DFT results

K3NpSn2Se6 (C2/m, no. 12) | r²SCAN+rVV10 | calculated energy band gap 0.00 eV
CaBiMn2O6 (Pmn21, no. 31) | HSE | calculated energy band gap 0.00 eV